Calculated properties

Formula & Symmetry & System & Functional & Remark & Result \\
\hline
magnesium telluride & R$\bar{3}$m, #166 & 2D form, layer count 2 & rVV10 & - & energy of cleavage 0.27 J m-2 \\
VSe2 & - & I substituting for Se in a sheet, 12.5% I & r²SCAN & - & geometric thickness (center to center of the outermost atoms) 3.461 angstrom; average nearest-neighbor distance at the 3-coordinate dopant site 2.767 angstrom; ΔA$_{atom}$/A$_{atom}$ 2.057 % \\
Bi$_{3}$Sb$_{3}$S$_{4}$Te$_{5}$ & P1, #1 & 2D form, layer count 2 & sX-LDA & - & calculated minimum vertical band gap 0.630 eV \\
ScIn2N3 & Cc & Mg substituting for In (site 2 of 2), 1 in 12 & r2SCAN+rVV10 & - & calculated largest E$_{g}$ near the Fermi energy 1.622 eV; calculated E$_{LUMO}$ − E$_{HOMO}$ 0.000 eV \\
InAl2P2As & I-4m2 & (100) surface, 8.0 Å film & HISS & doubtful: it includes the strain energy of another functional's geometry & surface energy per unit area 0.89 J m-2 \\
ordered CdS$_{0.2}$Se$_{0.2}$Te$_{0.6}$ & P1, #1 & indium substituting for cadmium (In$_{\mathrm{Cd}}$) (next to 1 S, 2 Se and 1 Te), 1 in every 15 substituted & r²SCAN & - & energy of substitution 0.95 eV \\
BeHg3S4 & I-42m & - & N12 & - & CBM effective mass 0.10 m₀ \\
HfCo6Si6 & P6/mmm & - & r2SCAN+rVV10 & - & electronic DOS in a window of about ±0.4 eV centered on the Fermi energy 0.507 states/eV per atom \\
MgBe$_{2}$Se$_{3}$ (010) & Cc, #9 & slab thickness = 11.5 Å & revTPSS & doubtful: it includes the strain energy of another functional's geometry & surface energy per unit area 0.48 J m-2 \\
MnCuIn$_{2}$ & P4/mmm, #123 & - & SevenNet-0 (machine-learned potential) & - & G$_{Hill}$ 14.30 GPa; Young's modulus (Voigt–Reuss–Hill average) 40.23 GPa; elastic tensor component C$_{11}$ 105.5 GPa; elastic tensor component C$_{12}$ 46.96 GPa; elastic tensor component C$_{13}$ 67.88 GPa; elastic tensor component C$_{33}$ 73.33 GPa \\
HfZr4Zn & P4/mmm & (101) surface, 12.2 Å film & SOGGA & - & calculated electronic band gap 0.00 eV \\
Ni$_{7}$Ge & P$\bar{6}$m2, #187 & cobalt substituting for nickel (Co$_{\mathrm{Ni}}$) (site 1 of 3), doped with 2.38% cobalt & PBEsol & - & electronic DOS in a window of about ±0.4 eV centered on the Fermi energy 1.361 states/eV per atom; spin polarization near E$_{F}$ -39.17 %; net spin magnetisation per cell 16.63 Bohr magnetons; highest spin magnetic moment among all atomic sites 1.833 Bohr magnetons \\
Ba7SrS8 & P-6m2 & - & MACE-MPA-0 (machine-learned potential) & - & bulk modulus B$_{0}$ 40 GPa \\
CuAsSe$_{2}$ & - & slab cut parallel to the (100) plane, film thickness ~8 Å, plane indexed on the ordered lattice & HISS & - & calculated minimum vertical band gap 1.402 eV \\
D023 zirconium trialuminide (100) & I4/mmm, #139 & slab thickness = 4.0 Å & r²SCAN & - & surface energy per unit area 1.81 J m-2 \\
W$_{2}$TiMoS$_{8}$ & Pmm2, #25 & - & r2SCAN+SOC & - & electronic DOS in a window of about ±0.4 eV centered on the Fermi energy 0.249 states/eV per atom \\